compound, space group, case, method, remark, solution energy of W relative to bulk W [eV]
Rh (rhodium), "Fm3̄m, cubic", substitutional W, RPBE on r²SCAN geometries, not checked against measurements, -1.07